Formula & Space group & Case & Method & Result \\
\hline
Fe$_{3}$Ni$_{2}$ & C2/m & -2.25% uniaxial strain along [001] & MEAM (force field) & V/N 11.5 Å³/atom \\
W$_{2}$MoO$_{9}$ & Cmmm & at 7.5 GPa & RPBE & computed smallest direct gap 0.974 eV \\